Relaxed structures from a DFT study of SiH3CH3 adsorbed on Ni/Si-terminated NiSi(111) precovered with 1.9 (Cp) per nm²

They can include metastable forms and reference structures, such as a clean host or a free molecule. Learned potentials proposed many of the starting structures, and made any amorphous part.

A slab (C16H21Ni56Si65), relaxed in rev-vdW-DF2 with the first 68 atoms held:
158
Lattice="12.7812 0 0 -2.3901 12.0786 0 0 0 27.5" pbc="T T F"
Si 12.391 1.375 6
Si 5.402 4.395 6
Si 11.195 7.415 6
Si 4.207 10.434 6
Ni 7.761 0.351 6.214
Ni 0.773 3.371 6.214
Ni 6.566 6.391 6.214
Ni -0.422 9.41 6.214
Si 2.795 2.331 6.349
Si 8.588 5.351 6.349
Si 1.6 8.37 6.349
Si 7.393 11.39 6.349
Si 8.068 2.721 6.425
Si 1.08 5.741 6.425
Si 6.873 8.76 6.425
Si -0.115 11.78 6.425
Ni 10.09 1.681 6.56
Ni 3.102 4.701 6.56
Ni 8.895 7.721 6.56
Ni 1.907 10.74 6.56
Si 5.46 0.657 6.774
Si 11.253 3.677 6.774
Si 4.265 6.697 6.774
Si 10.058 9.716 6.774
Ni 4.741 2.824 7.511
Ni 10.534 5.844 7.511
Ni 3.546 8.863 7.511
Ni 9.339 11.883 7.511
Ni 1.213 1.257 7.78
Ni 7.007 4.277 7.78
Ni 0.018 7.296 7.78
Ni 5.811 10.316 7.78
Si 7.483 0.404 8.517
Si 0.494 3.424 8.517
Si 6.288 6.443 8.517
Si -0.701 9.463 8.517
Ni 8.646 2.4 8.731
Ni 1.658 5.42 8.731
Ni 7.451 8.439 8.731
Ni 0.463 11.459 8.731
Si 10.668 1.36 8.866
Si 3.16 1.75 8.942
Si 3.68 4.379 8.866
Si 8.953 4.77 8.942
Si 9.473 7.399 8.866
Si 1.965 7.789 8.942
Si 2.485 10.419 8.866
Si 7.758 10.809 8.942
Ni 5.182 0.71 9.077
Ni 10.975 3.73 9.077
Ni 3.987 6.749 9.077
Ni 9.78 9.769 9.077
Si 6.345 2.706 9.291
Si -0.643 5.725 9.291
Si 5.15 8.745 9.291
Si -1.838 11.765 9.291
Ni -0.167 1.853 10.028
Ni 5.627 4.873 10.028
Ni -1.362 7.892 10.028
Ni 4.432 10.912 10.028
Ni 9.087 0.286 10.296
Ni 2.099 3.305 10.296
Ni 7.892 6.325 10.296
Ni 0.903 9.345 10.296
Si 8.368 2.453 11.033
Si 1.38 5.472 11.033
Si 7.173 8.492 11.033
Si 0.185 11.512 11.033
Ni 9.53 4.441 11.209
Ni 3.733 1.457 11.259
Ni 2.556 7.491 11.276
Ni 8.328 10.51 11.27
Si 5.741 0.401 11.391
Si 11.056 0.76 11.405
Si 11.564 3.412 11.362
Si 4.582 6.416 11.391
Si 10.328 9.427 11.413
Si 2.845 9.858 11.409
Si 4.061 3.792 11.465
Si 9.842 6.803 11.472
Ni 6.099 2.754 11.606
Ni -0.912 5.749 11.582
Ni 4.861 8.767 11.554
Ni -2.1 11.776 11.568
Si 0.271 7.753 11.73
Si 1.459 1.728 11.814
Si 7.247 4.768 11.806
Si 6.054 10.766 11.853
Ni 6.525 6.926 12.549
Ni 7.632 0.882 12.637
Ni 0.663 3.92 12.624
Ni -0.557 9.95 12.604
Ni 9.96 2.303 12.732
Ni 2.991 5.386 12.806
Ni 8.764 8.368 12.844
Ni 1.718 11.38 12.797
Ni 11.591 0.386 13.622
Si 3.443 1.399 13.64
Si 9.485 4.404 13.553
Ni 3.287 9.42 13.596
Ni 4.615 3.448 13.711
Ni 10.443 6.45 13.728
Si 2.143 7.392 13.66
Si 8.031 10.437 13.666
Si 11.822 2.726 13.942
Ni -0.133 7.715 13.875
Si 5.268 8.376 13.909
Si 3.63 11.718 13.932
Ni 1.118 1.741 14.035
Si 4.915 5.87 13.986
Si -1.404 11.594 13.996
Si 6.636 2.421 14.12
Ni 6.893 4.749 14.101
Si -0.2 5.516 14.094
Si 8.219 6.601 14.145
Si 10.644 8.764 14.08
Ni 5.69 10.64 14.1
Si 9.362 0.663 14.188
Si 2.386 3.734 14.209
Si 1.089 9.702 14.245
H 8.038 3.717 14.485
C -1.074 10.784 15.738
C 6.194 0.24 15.761
C 7.107 1.498 15.786
C 12.023 3.344 15.769
C 0.174 4.59 15.785
C 8.57 0.945 15.917
C 1.624 4.029 15.946
C 10.77 9.555 15.868
C 0.356 10.207 15.977
C 0.118 2.201 16.207
C 4.689 11.18 16.199
H 5.249 0.352 16.312
C 1.431 2.578 16.306
H 11.087 3.466 16.332
H 9.77 9.801 16.258
C 6.001 11.569 16.282
Si 6.952 5.484 16.361
H 12.5 1.224 16.481
H 4.303 10.205 16.499
H 1.026 10.929 16.472
H -1.297 11.523 16.53
H 9.19 1.516 16.627
H 6.872 2.146 16.65
H 2.257 4.602 16.64
H -0.069 5.266 16.623
H 2.24 1.943 16.671
H 6.648 6.928 16.685
C -1.212 8.596 16.703
H 6.812 10.947 16.664
C 0.084 8.959 16.771
H 9.417 5.53 16.899
H 5.848 4.72 17.047
H 11.148 7.681 17.123
H 8.726 3.911 17.167
C 8.538 4.99 17.284
H 0.874 8.386 17.262
H 8.432 5.202 18.359

A slab (C16H21Ni56Si65), relaxed in rev-vdW-DF2 with the first 68 atoms held:
158
Lattice="12.7812 0 0 -2.3901 12.0786 0 0 0 27.5" pbc="T T F"
Si 12.391 1.375 6
Si 5.402 4.395 6
Si 11.195 7.415 6
Si 4.207 10.434 6
Ni 7.761 0.351 6.214
Ni 0.773 3.371 6.214
Ni 6.566 6.391 6.214
Ni -0.422 9.41 6.214
Si 2.795 2.331 6.349
Si 8.588 5.351 6.349
Si 1.6 8.37 6.349
Si 7.393 11.39 6.349
Si 8.068 2.721 6.425
Si 1.08 5.741 6.425
Si 6.873 8.76 6.425
Si -0.115 11.78 6.425
Ni 10.09 1.681 6.56
Ni 3.102 4.701 6.56
Ni 8.895 7.721 6.56
Ni 1.907 10.74 6.56
Si 5.46 0.657 6.774
Si 11.253 3.677 6.774
Si 4.265 6.697 6.774
Si 10.058 9.716 6.774
Ni 4.741 2.824 7.511
Ni 10.534 5.844 7.511
Ni 3.546 8.863 7.511
Ni 9.339 11.883 7.511
Ni 1.213 1.257 7.78
Ni 7.007 4.277 7.78
Ni 0.018 7.296 7.78
Ni 5.811 10.316 7.78
Si 7.483 0.404 8.517
Si 0.494 3.424 8.517
Si 6.288 6.443 8.517
Si -0.701 9.463 8.517
Ni 8.646 2.4 8.731
Ni 1.658 5.42 8.731
Ni 7.451 8.439 8.731
Ni 0.463 11.459 8.731
Si 10.668 1.36 8.866
Si 3.16 1.75 8.942
Si 3.68 4.379 8.866
Si 8.953 4.77 8.942
Si 9.473 7.399 8.866
Si 1.965 7.789 8.942
Si 2.485 10.419 8.866
Si 7.758 10.809 8.942
Ni 5.182 0.71 9.077
Ni 10.975 3.73 9.077
Ni 3.987 6.749 9.077
Ni 9.78 9.769 9.077
Si 6.345 2.706 9.291
Si -0.643 5.725 9.291
Si 5.15 8.745 9.291
Si -1.838 11.765 9.291
Ni -0.167 1.853 10.028
Ni 5.627 4.873 10.028
Ni -1.362 7.892 10.028
Ni 4.432 10.912 10.028
Ni 9.087 0.286 10.296
Ni 2.099 3.305 10.296
Ni 7.892 6.325 10.296
Ni 0.903 9.345 10.296
Si 8.368 2.453 11.033
Si 1.38 5.472 11.033
Si 7.173 8.492 11.033
Si 0.185 11.512 11.033
Ni 3.742 1.428 11.228
Ni 8.332 10.513 11.247
Ni 9.524 4.473 11.274
Ni 2.54 7.495 11.262
Si 5.755 0.38 11.382
Si 11.556 3.394 11.397
Si 4.535 6.411 11.389
Si 9.836 6.843 11.394
Si 10.362 9.475 11.376
Si 2.868 9.82 11.422
Si 11.052 0.769 11.494
Si 4.05 3.766 11.456
Ni 6.084 2.716 11.56
Ni -0.934 5.75 11.551
Ni 4.891 8.758 11.566
Ni -2.089 11.808 11.603
Si 1.456 1.739 11.773
Si 7.234 4.74 11.82
Si 0.268 7.74 11.843
Si 6.064 10.781 11.822
Ni 0.711 3.906 12.533
Ni 7.659 0.889 12.615
Ni 6.439 6.926 12.612
Ni -0.518 9.935 12.616
Ni 9.967 2.384 12.801
Ni 2.944 5.296 12.819
Ni 8.741 8.413 12.763
Ni 1.753 11.366 12.771
Si 3.426 1.317 13.636
Si 9.179 4.41 13.649
Ni 10.305 6.448 13.581
Ni 3.43 9.41 13.627
Si 8.057 10.483 13.641
Ni 11.64 0.442 13.736
Ni 4.64 3.364 13.664
Si 2.236 7.381 13.657
Si -0.526 5.353 13.909
Si 4.825 5.739 13.933
Si 10.653 8.761 13.916
Si 3.643 11.769 13.928
Ni 1.093 1.731 13.956
Si 11.906 2.844 14.025
Ni 5.723 10.777 14.049
Si 6.806 2.493 14.059
Ni 6.891 4.732 14.068
Ni -0.101 7.619 14.084
Si 5.596 8.544 14.052
Si -1.331 11.588 14.099
Si 9.401 0.711 14.197
Si 2.41 3.544 14.216
Si 8.144 6.774 14.192
Si 1.211 9.681 14.188
C 6.235 0.324 15.744
C 10.827 9.377 15.737
C 7.17 1.568 15.76
C 5.017 6.369 15.75
C 5.94 7.619 15.763
C -0.99 10.596 15.764
C 8.62 1.006 15.925
C 7.393 7.064 15.929
C 0.443 9.987 15.92
C 5.894 5.227 16.196
C -1.121 8.21 16.203
C 4.721 11.256 16.178
H 5.3 0.448 16.309
C 7.207 5.61 16.291
H 4.071 6.482 16.299
C 0.204 8.546 16.297
H 9.879 9.532 16.272
C 6.035 11.632 16.279
H 5.493 4.258 16.495
H 11.235 7.248 16.49
H 4.32 10.282 16.464
H 9.248 1.575 16.626
H 6.928 2.237 16.605
H 8.015 7.639 16.631
H 5.695 8.29 16.605
H 1.084 10.548 16.617
H -1.209 11.26 16.619
H 8.017 4.982 16.668
H 0.989 7.892 16.681
H 6.842 10.999 16.653
H 3.192 0.979 16.949
H 0.404 2.212 17.004
H 3.253 3.334 17.493
Si 2.705 2.009 17.917
C 0.832 2.027 18.001
H 0.45 1.06 18.363
H 0.478 2.811 18.686
H 3.284 1.682 19.259

A slab (C16H21Ni56Si65), relaxed in rev-vdW-DF2 with the first 68 atoms held:
158
Lattice="12.7812 0 0 -2.3901 12.0786 0 0 0 27.5" pbc="T T F"
Si 12.391 1.375 6
Si 5.402 4.395 6
Si 11.195 7.415 6
Si 4.207 10.434 6
Ni 7.761 0.351 6.214
Ni 0.773 3.371 6.214
Ni 6.566 6.391 6.214
Ni -0.422 9.41 6.214
Si 2.795 2.331 6.349
Si 8.588 5.351 6.349
Si 1.6 8.37 6.349
Si 7.393 11.39 6.349
Si 8.068 2.721 6.425
Si 1.08 5.741 6.425
Si 6.873 8.76 6.425
Si -0.115 11.78 6.425
Ni 10.09 1.681 6.56
Ni 3.102 4.701 6.56
Ni 8.895 7.721 6.56
Ni 1.907 10.74 6.56
Si 5.46 0.657 6.774
Si 11.253 3.677 6.774
Si 4.265 6.697 6.774
Si 10.058 9.716 6.774
Ni 4.741 2.824 7.511
Ni 10.534 5.844 7.511
Ni 3.546 8.863 7.511
Ni 9.339 11.883 7.511
Ni 1.213 1.257 7.78
Ni 7.007 4.277 7.78
Ni 0.018 7.296 7.78
Ni 5.811 10.316 7.78
Si 7.483 0.404 8.517
Si 0.494 3.424 8.517
Si 6.288 6.443 8.517
Si -0.701 9.463 8.517
Ni 8.646 2.4 8.731
Ni 1.658 5.42 8.731
Ni 7.451 8.439 8.731
Ni 0.463 11.459 8.731
Si 10.668 1.36 8.866
Si 3.16 1.75 8.942
Si 3.68 4.379 8.866
Si 8.953 4.77 8.942
Si 9.473 7.399 8.866
Si 1.965 7.789 8.942
Si 2.485 10.419 8.866
Si 7.758 10.809 8.942
Ni 5.182 0.71 9.077
Ni 10.975 3.73 9.077
Ni 3.987 6.749 9.077
Ni 9.78 9.769 9.077
Si 6.345 2.706 9.291
Si -0.643 5.725 9.291
Si 5.15 8.745 9.291
Si -1.838 11.765 9.291
Ni -0.167 1.853 10.028
Ni 5.627 4.873 10.028
Ni -1.362 7.892 10.028
Ni 4.432 10.912 10.028
Ni 9.087 0.286 10.296
Ni 2.099 3.305 10.296
Ni 7.892 6.325 10.296
Ni 0.903 9.345 10.296
Si 8.368 2.453 11.033
Si 1.38 5.472 11.033
Si 7.173 8.492 11.033
Si 0.185 11.512 11.033
Ni 8.336 10.488 11.228
Ni 3.749 1.452 11.269
Ni 9.525 4.472 11.266
Ni 2.535 7.487 11.251
Si 5.772 0.37 11.401
Si 11.511 3.375 11.422
Si 4.038 3.823 11.409
Si 4.551 6.44 11.39
Si 9.854 6.803 11.412
Si 10.353 9.446 11.377
Si 11.032 0.749 11.484
Ni 6.05 2.73 11.548
Si 2.868 9.824 11.494
Ni -0.907 5.731 11.565
Ni 4.897 8.783 11.601
Ni -2.098 11.783 11.567
Si 1.467 1.709 11.731
Si 7.255 4.719 11.848
Si 0.265 7.763 11.817
Si 6.047 10.799 11.776
Ni 7.706 0.89 12.539
Ni 0.638 3.897 12.595
Ni 6.459 6.91 12.613
Ni -0.532 9.949 12.617
Ni 2.92 5.358 12.799
Ni 8.737 8.35 12.763
Ni 1.786 11.436 12.803
Ni 9.942 2.29 12.857
Ni 4.482 3.416 13.596
Ni 10.402 6.405 13.609
Si 2.25 7.455 13.64
Si 8.018 10.376 13.635
Ni 11.623 0.335 13.701
Si 3.359 1.369 13.656
Si 9.221 4.369 13.662
Ni 3.452 9.493 13.733
Ni 1.071 1.66 13.881
Si 6.445 2.336 13.89
Si 4.843 5.73 13.921
Si 10.617 8.762 13.929
Si 11.831 2.673 14.049
Si -0.2 5.544 13.989
Ni -0.085 7.773 14.039
Ni 5.691 10.789 13.962
Si 3.722 11.896 14.016
Ni 6.876 4.6 14.092
Si 5.649 8.566 14.097
Si -1.396 11.534 14.084
Si 9.4 0.522 14.237
Si 2.287 3.668 14.231
Si 8.19 6.665 14.18
Si 1.212 9.771 14.203
C 0.108 4.705 15.723
C 5.031 6.356 15.737
C 11.962 3.465 15.835
C 5.994 7.576 15.761
C 10.821 9.379 15.753
C -1.015 10.616 15.776
C 7.427 6.968 15.913
C 0.431 10.044 15.934
C 1.544 4.141 15.965
H 10.963 3.695 16.235
C 5.866 5.186 16.191
C -1.089 8.221 16.166
C 7.192 5.523 16.281
H 4.087 6.508 16.281
C 0.229 8.587 16.265
H 9.888 9.503 16.321
H 11.286 7.247 16.444
H 5.438 4.227 16.486
H 2.203 4.858 16.481
H -0.13 5.433 16.522
H 7.639 1.996 16.606
C -0.009 2.494 16.644
H 8.069 7.523 16.614
H 1.031 7.946 16.635
H 5.774 8.243 16.612
H 1.059 10.6 16.645
H -1.252 11.291 16.616
C 1.285 2.868 16.723
H 7.979 4.872 16.666
H 12.359 1.565 17.041
H 4.613 2.073 17.091
H 3.099 11.896 17.12
H 2.081 2.293 17.201
C 7.338 1.847 17.655
Si 5.593 1.163 17.764
H 8.056 1.152 18.115
H 7.409 2.811 18.18
H 5.18 1.029 19.196

A slab (C16H21Ni56Si65), relaxed in rev-vdW-DF2 with the first 68 atoms held:
158
Lattice="12.7812 0 0 -2.3901 12.0786 0 0 0 27.5" pbc="T T F"
Si 12.391 1.375 6
Si 5.402 4.395 6
Si 11.195 7.415 6
Si 4.207 10.434 6
Ni 7.761 0.351 6.214
Ni 0.773 3.371 6.214
Ni 6.566 6.391 6.214
Ni -0.422 9.41 6.214
Si 2.795 2.331 6.349
Si 8.588 5.351 6.349
Si 1.6 8.37 6.349
Si 7.393 11.39 6.349
Si 8.068 2.721 6.425
Si 1.08 5.741 6.425
Si 6.873 8.76 6.425
Si -0.115 11.78 6.425
Ni 10.09 1.681 6.56
Ni 3.102 4.701 6.56
Ni 8.895 7.721 6.56
Ni 1.907 10.74 6.56
Si 5.46 0.657 6.774
Si 11.253 3.677 6.774
Si 4.265 6.697 6.774
Si 10.058 9.716 6.774
Ni 4.741 2.824 7.511
Ni 10.534 5.844 7.511
Ni 3.546 8.863 7.511
Ni 9.339 11.883 7.511
Ni 1.213 1.257 7.78
Ni 7.007 4.277 7.78
Ni 0.018 7.296 7.78
Ni 5.811 10.316 7.78
Si 7.483 0.404 8.517
Si 0.494 3.424 8.517
Si 6.288 6.443 8.517
Si -0.701 9.463 8.517
Ni 8.646 2.4 8.731
Ni 1.658 5.42 8.731
Ni 7.451 8.439 8.731
Ni 0.463 11.459 8.731
Si 10.668 1.36 8.866
Si 3.16 1.75 8.942
Si 3.68 4.379 8.866
Si 8.953 4.77 8.942
Si 9.473 7.399 8.866
Si 1.965 7.789 8.942
Si 2.485 10.419 8.866
Si 7.758 10.809 8.942
Ni 5.182 0.71 9.077
Ni 10.975 3.73 9.077
Ni 3.987 6.749 9.077
Ni 9.78 9.769 9.077
Si 6.345 2.706 9.291
Si -0.643 5.725 9.291
Si 5.15 8.745 9.291
Si -1.838 11.765 9.291
Ni -0.167 1.853 10.028
Ni 5.627 4.873 10.028
Ni -1.362 7.892 10.028
Ni 4.432 10.912 10.028
Ni 9.087 0.286 10.296
Ni 2.099 3.305 10.296
Ni 7.892 6.325 10.296
Ni 0.903 9.345 10.296
Si 8.368 2.453 11.033
Si 1.38 5.472 11.033
Si 7.173 8.492 11.033
Si 0.185 11.512 11.033
Ni 3.737 1.431 11.235
Ni 9.543 4.472 11.271
Ni 2.537 7.492 11.265
Ni 8.328 10.506 11.251
Si 5.754 0.386 11.378
Si 11.567 3.388 11.405
Si 4.523 6.395 11.42
Si 9.831 6.841 11.41
Si 10.344 9.459 11.391
Si 2.867 9.821 11.411
Si 11.052 0.765 11.493
Si 4.048 3.772 11.475
Ni -0.938 5.749 11.55
Ni 6.086 2.723 11.568
Ni 4.886 8.751 11.565
Ni -2.092 11.801 11.602
Si 7.26 4.729 11.729
Si 1.447 1.739 11.774
Si 0.267 7.738 11.846
Si 6.059 10.781 11.816
Ni 7.652 0.888 12.616
Ni 0.715 3.916 12.551
Ni 6.431 6.916 12.595
Ni -0.529 9.928 12.613
Ni 9.967 2.375 12.802
Ni 2.958 5.312 12.846
Ni 8.713 8.374 12.8
Ni 1.75 11.365 12.762
Si 3.42 1.303 13.643
Ni 10.273 6.432 13.6
Ni 3.413 9.423 13.61
Si 8.043 10.471 13.64
Ni 11.635 0.431 13.734
Ni 4.637 3.348 13.695
Si 9.149 4.386 13.655
Si 2.233 7.384 13.661
Ni 6.86 4.677 13.877
Si -0.543 5.36 13.9
Si 10.635 8.748 13.923
Si 3.631 11.778 13.93
Ni 1.09 1.727 13.961
Si 11.9 2.833 14.018
Si 5.589 8.562 13.988
Ni 5.709 10.79 14.038
Si 6.791 2.474 14.082
Si 4.84 5.689 14.053
Ni -0.113 7.623 14.088
Si -1.341 11.583 14.095
Si 9.396 0.708 14.201
Si 2.419 3.53 14.194
Si 8.075 6.685 14.231
Si 1.201 9.681 14.182
C 5.897 7.723 15.723
C 10.824 9.374 15.739
C 6.225 0.319 15.753
C 7.17 1.557 15.775
C 4.97 6.483 15.838
C -0.995 10.596 15.761
C 8.616 0.985 15.933
C 0.439 9.991 15.914
C 7.333 7.159 15.965
H 1.496 5.253 16.157
H 3.971 6.718 16.237
C -1.118 8.208 16.198
C 4.706 11.241 16.169
H 5.292 0.444 16.322
C 0.206 8.548 16.289
H 9.88 9.527 16.283
C 6.024 11.608 16.267
H 4.3 10.267 16.446
H 11.239 7.248 16.494
H 7.992 7.88 16.477
H 5.659 8.452 16.521
H 9.245 1.544 16.642
H 6.932 2.232 16.614
H 1.08 10.549 16.612
H 6.827 10.966 16.637
H -1.216 11.263 16.612
C 5.78 5.516 16.653
C 7.073 5.891 16.729
H 0.992 7.898 16.678
H 0.044 2.697 17.098
H 5.364 4.59 17.055
H 7.867 5.315 17.209
H 11.803 4.089 17.52
Si 1.43 4.706 17.554
C -0.043 3.565 17.768
H 2.716 4.004 17.848
H 1.324 5.88 18.481
H -0.111 3.206 18.805

A slab (C16H21Ni56Si65), relaxed in rev-vdW-DF2 with the first 68 atoms held:
158
Lattice="12.7812 0 0 -2.3901 12.0786 0 0 0 27.5" pbc="T T F"
Si 12.391 1.375 6
Si 5.402 4.395 6
Si 11.195 7.415 6
Si 4.207 10.434 6
Ni 7.761 0.351 6.214
Ni 0.773 3.371 6.214
Ni 6.566 6.391 6.214
Ni -0.422 9.41 6.214
Si 2.795 2.331 6.349
Si 8.588 5.351 6.349
Si 1.6 8.37 6.349
Si 7.393 11.39 6.349
Si 8.068 2.721 6.425
Si 1.08 5.741 6.425
Si 6.873 8.76 6.425
Si -0.115 11.78 6.425
Ni 10.09 1.681 6.56
Ni 3.102 4.701 6.56
Ni 8.895 7.721 6.56
Ni 1.907 10.74 6.56
Si 5.46 0.657 6.774
Si 11.253 3.677 6.774
Si 4.265 6.697 6.774
Si 10.058 9.716 6.774
Ni 4.741 2.824 7.511
Ni 10.534 5.844 7.511
Ni 3.546 8.863 7.511
Ni 9.339 11.883 7.511
Ni 1.213 1.257 7.78
Ni 7.007 4.277 7.78
Ni 0.018 7.296 7.78
Ni 5.811 10.316 7.78
Si 7.483 0.404 8.517
Si 0.494 3.424 8.517
Si 6.288 6.443 8.517
Si -0.701 9.463 8.517
Ni 8.646 2.4 8.731
Ni 1.658 5.42 8.731
Ni 7.451 8.439 8.731
Ni 0.463 11.459 8.731
Si 10.668 1.36 8.866
Si 3.16 1.75 8.942
Si 3.68 4.379 8.866
Si 8.953 4.77 8.942
Si 9.473 7.399 8.866
Si 1.965 7.789 8.942
Si 2.485 10.419 8.866
Si 7.758 10.809 8.942
Ni 5.182 0.71 9.077
Ni 10.975 3.73 9.077
Ni 3.987 6.749 9.077
Ni 9.78 9.769 9.077
Si 6.345 2.706 9.291
Si -0.643 5.725 9.291
Si 5.15 8.745 9.291
Si -1.838 11.765 9.291
Ni -0.167 1.853 10.028
Ni 5.627 4.873 10.028
Ni -1.362 7.892 10.028
Ni 4.432 10.912 10.028
Ni 9.087 0.286 10.296
Ni 2.099 3.305 10.296
Ni 7.892 6.325 10.296
Ni 0.903 9.345 10.296
Si 8.368 2.453 11.033
Si 1.38 5.472 11.033
Si 7.173 8.492 11.033
Si 0.185 11.512 11.033
Ni 9.53 4.451 11.235
Ni 3.73 1.447 11.251
Ni 2.555 7.491 11.271
Ni 8.33 10.512 11.265
Si 5.746 0.4 11.391
Si 11.05 0.763 11.411
Si 11.547 3.405 11.378
Si 4.579 6.408 11.405
Si 10.316 9.415 11.42
Si 2.843 9.861 11.41
Si 4.063 3.784 11.493
Si 9.841 6.792 11.475
Ni 4.855 8.768 11.55
Ni 6.091 2.742 11.602
Ni -0.902 5.743 11.568
Ni -2.102 11.77 11.565
Si 0.272 7.749 11.729
Si 1.46 1.722 11.816
Si 7.24 4.759 11.774
Si 6.06 10.758 11.846
Ni 7.654 0.869 12.613
Ni 0.664 3.908 12.616
Ni 6.508 6.936 12.551
Ni -0.557 9.935 12.595
Ni 9.933 2.306 12.762
Ni 2.979 5.395 12.802
Ni 8.751 8.332 12.845
Ni 1.725 11.394 12.8
Ni 11.596 0.364 13.61
Si 3.445 1.413 13.64
Si 9.213 4.323 13.643
Ni 3.285 9.452 13.601
Ni 4.647 3.452 13.734
Ni 10.43 6.368 13.695
Si 2.161 7.406 13.655
Si 8.026 10.404 13.661
Si 11.814 2.72 13.93
Ni -0.128 7.697 13.877
Si 5.25 8.38 13.9
Si 3.646 11.768 13.923
Ni 1.111 1.732 14.038
Ni 6.883 4.748 13.962
Si 4.912 5.854 14.018
Si -1.399 11.581 13.988
Si 6.842 2.525 14.094
Si -0.198 5.493 14.082
Si 10.633 8.709 14.052
Ni 5.68 10.643 14.088
Si 9.385 0.623 14.182
Si 2.407 3.728 14.201
Si 8.213 6.551 14.194
Si 1.087 9.704 14.231
C 6.226 0.317 15.739
C -1.091 10.743 15.723
C 7.187 1.538 15.76
C 12.019 3.339 15.753
C 0.182 4.577 15.774
C 10.763 9.503 15.838
C 8.621 0.933 15.914
C 1.628 4.006 15.933
C 0.344 10.179 15.965
C 0.108 2.183 16.169
H 7.349 8.296 16.158
H 9.764 9.739 16.237
C 4.675 11.23 16.199
H 5.282 0.47 16.282
C 1.427 2.549 16.267
H 11.085 3.464 16.322
C 5.999 11.569 16.29
H 12.484 1.209 16.446
H 4.251 10.27 16.495
H 1.004 10.899 16.478
H -1.329 11.471 16.521
H 9.263 1.493 16.611
H 2.229 1.908 16.636
H 6.967 2.206 16.611
H 2.257 4.564 16.642
H -0.056 5.252 16.614
C -1.209 8.536 16.653
C 0.084 8.91 16.729
H 6.785 10.92 16.679
H 5.732 5.846 17.111
H 11.156 7.61 17.055
H 0.878 8.334 17.209
H 4.791 7.305 17.495
Si 7.233 7.773 17.56
C 5.689 6.729 17.767
H 8.469 6.996 17.878
H 7.188 8.962 18.473
H 5.582 6.389 18.808
